Calculated properties

r2SCAN+rVV10 gives In/Nb co-doped tetragonal HfO$_{2}$ (P42/nmc) with 12.5% In and 12.5% Nb on the cation sites (σ = 0, single SQS configuration, Hf$_{24}$In$_{4}$Nb$_{4}$O$_{64}$) (remark: the tetragonal cell is distorted, and is tetragonal only on average) a mean net Bader charge of In of 2.03 e, a mean net Bader charge of Hf of 2.74 e, a mean net Bader charge of Nb of 2.86 e and a mean net Bader charge of O of -1.33 e.

B2GP-PLYP-D3(BJ)//ωB97X-D3(BJ) gives the Cr(OH) + O channel of gas-phase CrO(OH) dissociation (remark: not checked against measurements) a bond dissociation energy at 0 K of 5.42 eV.

rev-vdW-DF2 predicts that the reaction MoH2Cp2(g) + 2 SiCl4(g) + 4 H2(g) → MoSi2(s) + 2 CpH(g) + 8 HCl(g) (remark: this method missed its lab check, putting depositions too far uphill) has a ΔE$_{el}$ for the reaction of 4.71 eV, a reaction free energy at 200 °C with each gas at 1 bar of 2.38 eV, a reaction free energy at 300 °C with each gas at 1 bar of 1.87 eV and a reaction free energy at 400 °C with each gas at 1 bar of 1.38 eV.

HSE06 predicts that a native N interstitial (N$_\text{i}$) in gallium nitride (charge +1, spin 1, about Cs symmetry, nucleus: N with 4 Ga at 1.90 to 1.96 Å, 2.85 Å from the atom with the most spin, mean of 2 alike) has a smallest-magnitude principal value of the ¹⁴N hyperfine tensor of 2.48 MHz, an intermediate-magnitude principal value of the ¹⁴N hyperfine tensor of 2.50 MHz, a largest-magnitude principal value of the ¹⁴N hyperfine tensor of 5.02 MHz and a core spin-polarisation contribution to the ¹⁴N Fermi contact term of -0.69 MHz.

spin-polarized r2SCAN+rVV10 on geometries relaxed without spin gives tetragonal (P4mm) BaTiO$_{3}$(001) sandwiched between short-circuited Al(001) electrodes (17 cation planes thick, ending in TiO2, fcc Al strained to fit the film, abrupt single-domain model) (remark: the same calculation in HSE06 missed its lab check; carriers spilled into the film in r2SCAN+rVV10, so barriers and fields reflect a pinned band edge, not the interface) a Schottky barrier for electrons Φ$_{Bn}$ (P away from the contact) of -0.22 eV, an n-type Schottky barrier with polarisation pointing towards the interface of -0.21 eV, a p-type SBH (polarization away from the interface) of 2.43 eV and a p-type Schottky barrier with polarisation pointing towards the interface of 2.42 eV.

HSE06 on r2SCAN geometries predicts that an O atom (bonded to 2 In and 2 Zn; to 2 In and 1 Zn without the defect; 2.70 Å from the defect) at interstitial H (charge -1; as H on metal; nearest metals Zn at 1.8 Å, In at 1.9 Å, Zn at 2.0 Å, Zn at 3.0 Å and In at 3.1 Å) in non-crystalline In-Zn oxide of metal composition In:Zn = 1:1 (remark: such values missed their lab check; a learned potential made the glass; it may ionize in a larger cell; usually not the lowest form at this charge) has a C_Q(¹⁷O) of -4.28 MHz.

r2SCAN+rVV10 gives ZrO$_{2}$ in the antipolar Pbca phase with Sn substituting on 3.12% of cation sites and uncompensated V_O on 1.56% of O sites (σ = 0, single SQS configuration, Zr$_{31}$SnO$_{63}$) a mean net Bader charge of Sn of 1.48 e, a mean net Bader charge of Zr of 2.69 e and a mean net Bader charge of O of -1.34 e.

r2SCAN-D4//PBE0-D3(BJ) gives the gas-phase reaction SiCl4(CO) → SiCl4 + CO (remark: not checked against measurements; a ligand is only loosely held) a bond dissociation enthalpy, ΔH_298 of 0.4 kJ/mol.

optB88-vdW//rev-vdW-DF2 gives the dissociation of SiI$_{3}$N(C(CH$_{3}$)(NCH(CH$_{3}$)$_{2}$))(CH(CH$_{3}$)$_{2}$)* into SiI$_{2}$N(C(CH$_{3}$)(NCH(CH$_{3}$)$_{2}$))(CH(CH$_{3}$)$_{2}$)* and I* on the Si-terminated CoSi$_{2}$(111) surface (remark: the same calculation in rev-vdW-DF2 missed its lab check) a saddle-point energy with respect to the gaseous reactant of -0.27 eV.

PBEsol ΔSCF on r2SCAN geometries gives a N vacancy complexed with substitutional B on the Si site (V$_\text{N}$–B$_\text{Si}$) in disilicon dinitride oxide (Cmc2$_{1}$, No. 36) (charge 0, atom: O with 1 B at 1.38 Å and 1 Si at 1.65 Å, 1.4 Å from the defect) (remark: such values missed their lab check) an O 1s core-electron binding energy shift (ΔCEBE) relative to the pristine lattice of 0.26 eV.

ωB97M-V/SMD//B3LYP-D4 gives the splitting of the germanium–oxygen bond of GeF$_{3}$-OSiH$_{3}$, a cluster mimicking the oxide formed from SiGe, by a water molecule in aqueous solution (associative mechanism, in pure water, 3 extra water molecules treated explicitly) (remark: this method missed its lab check) a ΔG of the reactant complex vs. separated reactants (25 °C) of 24.3 kJ/mol, a Gibbs free energy of the first intermediate (adduct) relative to the separated reactants at 25 °C of -32.0 kJ/mol, a Gibbs free energy change ΔG on going from the separated reactants to the second TS (Ge–O bond formation) at 25 °C of -22.9 kJ/mol, a free energy of intermediate 2 (an adduct) with respect to the isolated reactants at 25 °C of -52.4 kJ/mol, a G$_{rel}$ of the 3rd TS (2 H transfers, T = 25 °C, separated reactants as reference) of -24.3 kJ/mol and a relative free energy ΔG of the adduct INT3 at 25 °C with the separated reactants as reference of -34.8 kJ/mol.

BEEF-vdW on rescaled rev-vdW-DF2 geometries predicts that Cl substituting for one Nb atom at a depth of 3.3 Å in Si-terminated NbSi$_{2}$(10$\bar{1}$2) (Cl moves off-site on relaxation) (remark: the same calculation in rev-vdW-DF2 missed its lab check on pure metals; a host atom moved far off its site; metastable, as a structure with a displaced host atom lies lower) has a substitution energy ΔE$_{sub}$ (Cl source: HCl gas minus 0.5 H$_{2}$, Nb sink: solid Nb) of 5.52 eV and an E$_{segr}$ from a like site at 4.1 Å depth to this site (negative if exothermic) of -0.45 eV.

LDA gives rutile TiO2 with 2 Al for Ti and 1 O vacancy in 8 formula units (lowest arrangement found, (101) film strained 50% of the way to the lattice of SnO2, space group P1, the ideal rutile cell's axes) (remark: the same calculation in PBEsol on the r2SCAN+rVV10 structure missed its lab check) an electronic dielectric constant along a of 5.41, an electronic dielectric constant ε$_{∞}$ along b of 5.44 and a high-frequency dielectric constant along c of 6.49.

r2SCAN predicts that a Ga atom (bonded to 5 O; 3.90 Å from the defect) at an O vacancy (charge 0; the missing O was bonded to 2 Ga and 1 Zn; nearest metals Ga at 1.4 Å, Ga at 1.5 Å, Zn at 2.8 Å, In at 2.9 Å and In at 3.4 Å) in amorphous InGaZnO4 (remark: not checked against measurements; a learned potential made the glass; includes a lasting rearrangement of the glass; with the core hole its sign may differ) has an initial-state gallium 1s core-electron binding energy minus its mean value in the film without defects of -0.01 eV and an initial-state chemical shift of the Ga 1s XPS binding energy from the same atom's defect-free value of -0.06 eV.

rev-vdW-DF2 predicts that the reaction HMe-amd* → Me-amd* + H* on Ni/Si-terminated NiSi(111) (HMe-amd: N,N'-dimethylacetamidine, Me-amd: N,N'-dimethylacetamidinate) has a breaking N-H bond distance at the TS of 1.49 Å, a magnitude of the imaginary vibrational wavenumber at the saddle point, slab kept rigid of 1146 cm-1, a net Bader charge on the adsorbate in the activated complex of -1.77 e and a ΔZPE‡ (forward) of -0.22 eV.

HSE06 gives polar o-HfO$_{2}$ with 6.25% of the cations replaced by Fe and 1.56% of the O sites left vacant as compensation (no applied stress, random alloy modelled by one Hf$_{30}$Fe$_{2}$O$_{63}$ SQS, single-domain, axis convention: 1 the longest axis, 3 parallel to P on the fluorite-referenced branch) (remark: not checked against measurements) a piezoelectric strain constant d$_{33}$ of -2.1 pm/V, a piezoelectric strain constant d$_{31}$ of -6.4 pm/V, a piezoelectric strain constant d$_{32}$ of -1.7 pm/V, a piezoelectric strain constant d$_{15}$ of -5.2 pm/V, a piezoelectric strain constant d$_{24}$ of 5.6 pm/V and a d$_{33,f}$ with in-plane substrate clamping, along c of -3.90 pm/V.